Computed values

We ran GW (G₀W₀@r2SCAN) on AgInGa4Te2S2Se4 (P2) and found that its theoretical energy band gap is 1.52 eV.